Task: estimate the r2SCAN meta-GGA result for the (101) surface of ThAsS (space group P4/nmm) (3.6 Å film).
Answer: work function 3.69 eV

Task: estimate the r2SCAN meta-GGA result for PtPdZn4(100) surface (space group C2/m) (8.1-Å-thick slab).
Answer: work function 3.90 eV